When ZrFe2BaO6 [R3] is calculated with PBE, the calculated smallest valence-to-conduction band gap at the same k-point is 0.979 eV.
We ran PBE on La2PbHfO6 [R-3] (at 2 GPa) and found that its calculated smallest valence-to-conduction band gap at the same k-point is 2.683 eV.